Simulation summary

crystal; symmetry; case; theory; CBM effective mass [m_0]
AlLa2O6Sc; #87; (001) plane strained biaxially by +3%, remaining dimensions unchanged; GGA-PBE; 0.77